{"formula": "AuAlI4", "sg": "R-3m", "xc": "SevenNet-0 (machine-learned potential)", "remark": "doubtful: it includes the strain energy of another functional's geometry", "formation energy per atom [eV/atom]": -0.36}
{"formula": "pyrite-type HAlO2", "case": "under uniaxial strain of +0.8% in the [001] direction", "xc": "r2SCAN", "crystallographic density Dx [g/cc]": 3.687, "average nearest-neighbor distance [Å]": 1.372, "shortest bond length from O to its first coordination sphere [Å]": 1.181, "maximum first-shell bond length around oxygen [Å]": 1.181, "average lateral strain [%]": -0.153, "measured": "unstrained HAlO2 (orthorhombic): density 3.44 g/cm³"}
{"formula": "Co3Pt2Cu3", "sg": "P-4m2", "case": "+2.25% uniaxial deformation along [001], cell otherwise fixed", "xc": "PBEsol", "average nearest-neighbor distance [Å]": 2.571, "shortest bond length from Pt to its first coordination sphere [Å]": 2.567, "maximum first-shell bond length around platinum [Å]": 2.638}
{"formula": "tetragonal BaTiO3", "sg": "P4mm", "xc": "AM05", "calculated band gap Eg [eV]": 1.82, "measured": "band gap 3.3 eV (n-type)"}
{"formula": "ScY2N3", "sg": "P-3m1", "case": "on the lattice of GdY2N3", "xc": "MACE-MPA-0 (machine-learned potential)", "arithmetic mean of the Voigt and Reuss shear moduli [GPa]": 96.16, "E_VRH [GPa]": 222.7, "C11 [GPa]": 248.1, "C12 [GPa]": 48.59, "C13 [GPa]": 26.40, "C33 [GPa]": 277.4}
{"formula": "ordered Sc0.5Al0.5N", "sg": "C2/m", "xc": "SevenNet-l3i5 (machine-learned potential)", "formation energy per atom [eV/atom]": -1.51}
{"formula": "AlIn2Ga3N6", "sg": "Cm", "case": "under uniaxial strain of +1% in the [100] direction", "xc": "PBE", "cell parameter a [Å]": 5.810, "unit-cell edge length b [Å]": 9.938, "c [Å]": 5.396, "crystallographic density Dx [g/cc]": 5.860, "average nearest-neighbor distance [Å]": 1.970, "shortest bond length from Ga to its first coordination sphere [Å]": 1.933}
{"formula": "NaMgAlS3", "sg": "C2/c", "xc": "PBEsol", "atomic volume [Å^3/atom]": 20.5}
{"formula": "WMoSe2Te2", "sg": "P-6m2", "case": "+0.75% (0001) biaxial strain", "xc": "rSCAN", "remark": "doubtful: the gap is so narrow that the bands may be inverted", "directionally averaged hole effective mass (harmonic mean) [m0]": 0.608}
{"formula": "CuSn3O4", "case": "two-dimensional (2D) nanosheet, uniaxial strain εyy = +3%, y in-plane and ⊥ shortest lattice vector", "xc": "PBEsol+D3", "remark": "doubtful", "E_vac − EF [eV]": 4.65}
{"formula": "SrNi2As2", "sg": "I4/mmm", "xc": "PBEsol", "DOS within ~0.2 eV of EF [states/eV per atom]": 0.642}
{"formula": "FeB-type TiSi", "sg": "Pnma", "case": "under uniaxial strain of +2% in the [001] direction", "xc": "LDA (VWN)", "calculated band gap Eg [eV]": 0.00, "measured": "unstrained TiSi (Pnma): band gap 0 eV (metallic, no gap)"}
{"formula": "WMoS4", "case": "sheet, +1.5% uniaxial strain along a shortest lattice vector, other dimensions held", "xc": "HSE06", "electron affinity (EA) [eV]": 4.14}
{"formula": "TiSnS4", "case": "two-dimensional (2D) nanosheet", "xc": "PET-OMat-S (machine-learned potential)", "formation energy per atom [eV/atom]": -0.77}
{"formula": "ZrHf2Nb2N5", "sg": "Imm2", "xc": "PBE", "atomic volume [Å^3/atom]": 11.4}
{"formula": "CuPt-ordered In0.5Ga0.5Sb", "case": "-1.2% (0001) biaxial strain", "xc": "PET-OMat-S (machine-learned potential)", "lowest ω_opt(Γ) (< 0 if imaginary) [cm^-1]": 31.16}